Simulation summary

HSE06 predicts that RbPH (space group P1) (on the lattice of CsPH) has a compression modulus of 5 GPa.
PBEsol+DMFT gives LaCuO3 (space group Pm-3m) a highest long-lived on-site d-electron moment in the paramagnetic (PM) phase of 0.088 μB, a highest instantaneous on-site magnetic moment of the d electrons of 0.941 μB and a ratio of the quasiparticle effective mass to the band mass of 1.288.
HSE06 gives Cd6S4SeTe (space group P3m1) a computed Eg (direct) of 0.774 eV.
HSE06 predicts that Pb2SnCdTe4 (space group R3m) (ordered, space group R3m, 20% unlike pairs) (remark: doubtful: it includes the strain energy of another functional's geometry) has a total energy with respect to the R-3m-ordered phase of -5.497 meV atom⁻¹.
r²SCAN predicts that Zn2GaPN4 (space group I-4) has a hole eff. mass (directional harmonic avg.) of 1.003 m_0.
r²SCAN predicts that C12H36Cl12O6S6Tc3 (space group P-1) (at p = 3 GPa) has a computed E_gap of 1.77 eV.
r²SCAN gives Lu3SbO3 (space group C2/m) a hole eff. mass (directional harmonic avg.) of 0.301 m_0.
r²SCAN predicts that ordered In0.75Al0.25N (space group Cm) has a computed E_gap of 0.75 eV.
WC predicts that rhombohedral KNbO3 (space group R3m) (-1.5% biaxial strain in the (11-20) plane) has a me* of 0.42 m_0.
HSE06 predicts that Nb3Mo3PbGe (space group R3) has an electronic DOS in a window of about ±0.2 eV centered on the Fermi energy of 0.328 states/eV per atom, a shear modulus (VRH average) of 103.0 GPa, a polycrystalline Young's modulus (Hill) of 266.5 GPa, a single-crystal elastic constant C11 of 348.6 GPa, a single-crystal elastic constant C12 of 143.2 GPa and a single-crystal elastic constant C13 of 154.4 GPa.
r²SCAN gives CuAg3Hg2Si2S8 (space group P1) (at p = 1 GPa) a V/N of 21.2 Å³/atom.
PBEsol gives NpAl3 (space group Pm-3m) (+1.5% uniaxial strain along [110]) (remark: not the ground state) a crystal density of 7.006 g/cc, a nearest-neighbor distance averaged over all atoms of 2.978 Å, a d_min(Al–first shell) of 2.978 Å, a distance from Al to its farthest first-shell neighbor of 3.023 Å and an average strain perpendicular to the loading direction of -0.327 %. In experiments on unstrained NpAl3 (Pm-3m), the density is 6.817 g/cm³ (X-ray density).
r²SCAN predicts that BaSrZnP2 (space group Cmc2_1) has a hole eff. mass (directional harmonic avg.) of 0.377 m_0.
SevenNet-0+D3(BJ) (machine-learned potential) gives YSeCl (space group Pmmn) a V/N of 27.8 Å³/atom.
r²SCAN predicts that Sn4Ge2S3Te3 (space group P2/m) (at 3 GPa) has a distance from S to its farthest first-shell neighbor of 3.156 Å and a volume strain εV of -5.840 %.
PET-OMat-S (machine-learned potential) predicts that CoGe2 (space group C2/m) has a V/N of 14.8 Å³/atom.
r2SCAN+D3(BJ) gives ScHSSe (space group Cmc2_1) a hole eff. mass (directional harmonic avg.) of 0.511 m_0 and an optical transition energy (median) of 5.221 eV.
GW (G0W0 from r2SCAN) predicts that ordered W0.5Mo0.5Se0.25Te1.75 (space group P3m1) has a computed Eg (direct) of 0.850 eV.
PET-MAD-S 1.6 (machine-learned potential) gives Pt6Al8Si (space group R-3) a shear modulus (VRH average) of 74.58 GPa, a polycrystalline Young's modulus (Hill) of 191.1 GPa, a single-crystal elastic constant C11 of 238.8 GPa, a single-crystal elastic constant C12 of 97.13 GPa, a single-crystal elastic constant C13 of 95.65 GPa and a single-crystal elastic constant C33 of 258.2 GPa.
LDA gives CuS (space group C2/c) an electronic DOS in a window of about ±0.4 eV centered on the Fermi energy of 0.380 states/eV per atom.
r²SCAN gives ordered Mg0.5Cd0.5Se (space group Amm2) ((100) in-plane biaxial strain of -0.5%) a V/N of 28.6 Å³/atom.
r²SCAN predicts that ordered Ba1.5Sr0.5FeO3 (space group C2) has a V/N of 16.5 Å³/atom.
HSE06 predicts that ordered Mg0.5Zn0.5S0.75Te0.25 (space group Pmmm) has a computed E_gap of 0.00 eV.
rev-vdW-DF2 predicts that Hf2TiTe6 (space group C2/m) has an electronic DOS in a window of about ±0.2 eV centered on the Fermi energy of 0.362 states/eV per atom.
PBEsol predicts that ZrPdSi (space group Pnma) (at p = 4 GPa) has a V/N of 15.7 Å³/atom.
PBEsol predicts that TaRh2 (space group Immm) has a shear sound speed (polycrystalline) of 2.501 km s⁻¹ and a Debye temperature from elastic constants of 340.9 K.
PBEsol predicts that Zr3MoSe6 (space group R-3) has a total magnetic moment per atom of 0.10 μ_B/atom.
PBEsol gives Nb8Re (space group I4/mmm) a single-crystal elastic constant C33 of 296.3 GPa, a single-crystal elastic constant C44 of 26.84 GPa, a Poisson's ratio from the Hill-averaged bulk and shear moduli of 0.409, a polycrystalline longitudinal sound velocity of 5.017 km s⁻¹, a shear sound speed (polycrystalline) of 1.970 km s⁻¹ and a Debye temperature from elastic constants of 258.1 K.
r2SCAN+D3(BJ) gives Sr2CaBr6 (space group C2/m) (-1.5% uniaxial strain along [001]) a computed Eg (direct) of 4.912 eV.
PBEsol gives K4IrS4 (space group C2/m) (remark: not the ground state) a lowest optical phonon frequency at Γ (imaginary shown as negative) of 61.76 1/cm.
PET-OMat-S (machine-learned potential) predicts that Nb4Mo3Ru (space group Pmmm) has a shear modulus (VRH average) of 79.61 GPa, a polycrystalline Young's modulus (Hill) of 212.8 GPa, a Poisson's ratio from the Hill-averaged bulk and shear moduli of 0.337, a polycrystalline longitudinal sound velocity of 5.853 km s⁻¹, a shear sound speed (polycrystalline) of 2.904 km s⁻¹ and a Debye temperature from elastic constants of 379.4 K.
HSE06 predicts that Sr2Bi2O7 (space group Imma) has a computed E_gap of 1.62 eV.